At the r2SCAN meta-GGA level, MnNaCsO2 in Cccm, orthorhombic shows a maximum atom-resolved spin moment of 4.330 Bohr magnetons.